Computed values

The Zr_Al–H_i complex in wurtzite aluminium nitride (No. 186) (charge -1, spin 1/2, about Cs symmetry, nucleus: N with 3 Al at 1.84 to 1.85 Å and 1 Zr at 2.20 Å, 2.2 Å from the atom with the most spin) was studied in r²SCAN on HSE06 geometries, where its ¹⁴N nuclear quadrupole coupling constant equals -0.93 MHz and its net unpaired spin inside the atomic Voronoi polyhedron equals 0.042 electrons.